Calculated properties

| Formula | Symmetry | Case | Functional | Remark | Result |
|---|---|---|---|---|---|
| H3PO4-mediated hydrolytic Ge–Ge scission of GeH2(OH)-GeH3, a cluster model for germanium, in water | - | 3 extra explicit H2O, [etchant] = 1 M, direct route, no adduct | ωB97M-V/SMD//B3LYP-D4 | this method missed its lab check | electronic energy of the reactant complex relative to the separated reactants -47.7 kJ/mol; electronic energy of the first transition state relative to the separated reactants (Ge-O forms, Ge-Ge breaks and H transfer) 102.8 kJ/mol; electronic energy of the intermediate relative to the separated reactants (with the bond broken and a new group on the center) 85.2 kJ/mol; electronic energy of the second transition state relative to the separated reactants (H transfer) 86.0 kJ/mol; electronic energy of the product complex relative to the separated reactants -35.0 kJ/mol |
| amorphous Ga2O3 (a-Ga2O3) | - | O atom (bonded to 3 Ga; 2.86 Å from the defect) at an O vacancy with one H 2.3 Å away (charge -1; as H on metal; the missing O was bonded to 3 Ga; the metals nearest to the vacant site are Ga at 1.0 Å, Ga at 1.7 Å, Ga at 3.0 Å, Ga at 3.5 Å and Ga at 3.6 Å) | DFT-r2SCAN | such values missed their lab check; a learned potential made the glass; metals trap two of the electrons; includes a lasting rearrangement of the glass | quadrupole coupling C_Q of ¹⁷O 5.24 MHz; field-gradient asymmetry η 0.37 |
| gaseous ScPhCl2 | - | name: dichloro(phenyl)scandium | ωB97M-V//ωB97X-D3(BJ) | - | Sc 3d share of the extra electron's orbital in the rearranged anion 60 %; Sc 4s share of the extra electron's orbital in the rearranged anion 24 %; share of the extra electron's orbital in the rearranged anion that lies outside the free atoms' occupied shells 16 %; root-mean-square radius of the extra electron's orbital in the rearranged anion 1.6 Å |
| HfO2 | Pca21 | Si on Hf's site next to a vacancy of O, charge -1, spin 1/2, on the O site with 3 Hf at a mean 2.10 Å, about C1 symmetry, nucleus: O with 3 Hf at 2.05 to 2.11 Å, 3.01 Å from the atom with the most spin | PBEsol on HSE06 geometries | the electron may be partly the host's own | isotropic ¹⁷O hyperfine coupling a -9.04 MHz; axial ¹⁷O hyperfine coupling b (A∥ = a + 2b) -1.33 MHz; quadrupole coupling eQVzz/h of ¹⁷O 1.45 MHz; net spin on the atom (in its Voronoi cell) 0.021 electrons |
| diffusion of the pair of substitutional Cu and a vacancy on Co sites along the Σ11 (113)[1-10] symmetric tilt grain boundary in fluorite CoSi2 | - | - | DFT-r2SCAN | not checked against measurements | segregation energy from the same defect in bulk CoSi2 (negative if bound) -1.76 eV |
| SiO2 on Si0.75Ge0.25(110) coherently strained to Si | - | Si dangling bond (backed by three Si, a centre of the Pb family) near the interface, 0.7 Å into the Si0.75Ge0.25 from interface 2, total charge 0, reaction: Si-H + H2O → Si-OH + H2 | DFT-HSE06 | one path at one site in one model; the bonds that change differ from those named; the products have a lower arrangement; not checked against measurements | reverse barrier 0.98 eV |
| reaction of the OH⁻ anion with Al(OH)2(H2O)–AsH2 (model compound for AlAs) that cleaves the Al–As linkage in water | - | reactants plus 3 explicit H2O, etchant conc. 1 M, hydrolysis route | ωB97M-V/C-PCM//B3LYP-D4 | this method missed its lab check; the change with temperature is unreliable; the metal has fewer neighbors than in many solids, so may react far more easily than its film; the metal may hold too few waters; ωB97M-V's barriers on metals are below measured ones | log10 of the Eyring rate per bond in s⁻¹ (80 °C, 1 mol/L of etchant) 9.7 |
| gaseous ZrCp | - | name: (cyclopentadienyl)zirconium | binary-encounter-Bethe (BEB) theory on G0W0 levels//ωB97X-D3(BJ) | not checked against measurements; a ground state's spin is unsure | total electron-impact ionization cross section at 50 eV 20.2 Å²; total electron-impact ionization cross section at 70 eV 20.3 Å²; total electron-impact ionization cross section at 100 eV 19.0 Å²; total electron-impact ionization cross section at 200 eV 14.4 Å²; total electron-impact ionization cross section at 500 eV 8.24 Å²; total electron-impact ionization cross section at 1000 eV 4.94 Å² |
| gaseous RhBr(CO)2 | - | name: bromodicarbonylrhodium | G0W0@ωB97X-D3(BJ)//ωB97X-D3(BJ) | not checked against measurements | binding energy of occupied level 13 (counted from the highest, with levels of like energy grouped) 23.0 eV; binding energy of occupied level 14 (counted from the highest, with levels of like energy grouped) 35.9 eV |
| molybdenite (MoS2) | No. 194 | O atom occupying a S lattice site complexed with a P atom occupying a S lattice site (OS–PS), 2H polytype, at the measured lattice, charge -1, C3v symmetry, local vibrational mode: the 3rd highest of 3, mostly of atoms other than the defect's O and P, in a phonon gap | DFT-r2SCAN | - | share of the mode's kinetic energy (on a Mo 2.06 Å from the defect's O, the highest in share of 3 such) 0.20; share of the mode's kinetic energy (on a Mo 2.06 Å from the defect's O, the 2nd highest in share of 3 such) 0.19; share of the mode's kinetic energy (on a Mo 2.06 Å from the defect's O, the 3rd highest in share of 3 such) 0.17; share of the mode's kinetic energy (on the defect's P) 0.03 |
| Nb4N3 | No. 139 | vanadium in an interstitial position | DFT-r2SCAN | not checked against measurements | solution energy (against bulk V) 5.18 eV |
| bare germanium (001) wafer surface, 2×1 reconstructed | - | reaction Sb(CH3)3(g) → Sb(CH3)2* + CH3* (dissociative adsorption; the two halves go to facing atoms of two dimer rows) at whichever two nearby dimer atoms give the lowest path (bare Ge and bare Ge), A = 2.56 nm² per surface cell | RPBE//r2SCAN+rVV10 | r2SCAN+rVV10 missed its lab check on barriers | activation barrier (from the adsorbed state) 1.31 eV; transition-state energy (relative to the separated reactants) 0.84 eV; reverse barrier 1.54 eV |